tetragonal tin dioxide (I-42d, #122) was studied in DFT (r2SCAN), where its density equals 3.718 g cm⁻³, its ⟨d_NN⟩ equals 1.947 angstrom, its cell length a equals 5.788 angstrom, its length of lattice vector c equals 8.038 angstrom and its average nearest-neighbor distance at the 4-coordinate Sn site equals 1.947 angstrom. Experimentally, SnO2 (cassiterite, P42/mnm) has a density of 6.99 g/cm³ (gem-quality mineral).
tetragonal Zn2CdSe3 (I-4m2, #119) was studied in HSE06@PBE, where its computed direct band gap equals 1.911 eV.
Within DFT (PBEsol), cubic LiBa (Pm-3m, #221) is found to have a density of states within about 0.4 eV of the Fermi energy of 1.164 states/eV per atom, a polycrystalline shear modulus in the Voigt-Reuss-Hill approximation of 7.18 GPa, a Hill Young's modulus E_H of 17.56 GPa, a highest Gamma-point phonon wavenumber of the calculated cell of 232.0 cm⁻¹, a mixing energy relative to Ba and Li in the Im-3m structure of 43.20 meV atom⁻¹ and a Poisson's ratio (Hill) of 0.223.
yuanjiangite (SnAu) (6 GPa) was studied in DFT (PBEsol), where its resistivity–mean free path product in the basal plane equals 10.06 10⁻¹⁶ Ω m² and its ρ_0 × λ (∥ c) equals 11.63 10⁻¹⁶ Ω m².
Within DFT (r2SCAN), orthorhombic PbSr2O3 (Immm, #71) is found to have a computed electronic band gap of 0.00 eV.
Within DFT (r2SCAN), cubic ordered Hf0.75Ti0.25N (Pm-3m, #221) is found to have a density of states within about 0.2 eV of the Fermi energy of 0.367 states/eV per atom.
Within PBE0@PBE, rhombohedral SrB2SnO6 (R-3, #148) (using the CaB2SnO6 cell parameters) is found to have a computed electronic band gap of 7.09 eV.
Within PET-OMAD-S (machine-learned potential), A15 HgTi3 (Pm-3n, #223) (remark: without LO-TO splitting) is found to have a maximum zone-center phonon frequency (no LO-TO splitting) of 294 cm⁻¹.
C15 Mo2Zr (biaxial ε_∥ = +2.4%, (001) plane) was studied in RPBE, where its density of states within about 0.2 eV of the Fermi energy equals 0.572 states/eV per atom.
rhombohedral NbHfSi2 (R-3m, #166) was studied in DFT (PBEsol), where its density of states within about 0.2 eV of the Fermi energy equals 0.552 states/eV per atom, its ⟨v_F⟩ equals 4.027 10⁵ m/s, its polycrystalline shear modulus in the Voigt-Reuss-Hill approximation equals 57.55 GPa, its Hill Young's modulus E_H equals 152.1 GPa, its elastic stiffness constant C11 equals 219.4 GPa and its elastic stiffness constant C12 equals 81.81 GPa.
cubic Laves phase Pt2Ca was studied in DFT (PBEsol), where its enthalpy of formation equals -0.92 eV atom⁻¹.
Within DFT (PBEsol), rhombohedral SnCaN2 (R-3m, #166) (remark: doubtful: the cell is unstable against strain in DFT) is found to have an elastic stiffness constant C11 of 86.76 GPa, an elastic stiffness constant C12 of 32.99 GPa, an elastic stiffness constant C13 of 41.40 GPa, an elastic stiffness constant C33 of 209.3 GPa and an elastic stiffness constant C44 of -18.27 GPa.